Simulation summary

DD-PBE0 on HSE06 geometries run on 4H-silicon carbide in P63mc, complex of silicon-site gallium and silicon-site scandium, 4H polytype, charge -1, spin 1/2, on the hexagonal site of Si and the quasi-cubic site of Si, about Cs symmetry, nucleus: Sc with 4 C at 2.10 to 2.17 Å, part of the defect, 2.12 Å from the atom with the most spin finished: spin-up minus spin-down electron count in the atom's Voronoi cell = 0.102 electrons
r2SCAN on HSE06 geometries run on monoclinic hafnium oxide in P21/c, complex of oxygen-site sulfur and hafnium-site tantalum, charge -1, spin 1, on the O site with 3 Hf at a mean 2.08 Å, about C1 symmetry, nucleus: Hf with 7 O at 2.06 to 2.25 Å, 3.32 Å from the atom with the most spin finished: spin-up minus spin-down electron count in the atom's Voronoi cell = 0.021 electrons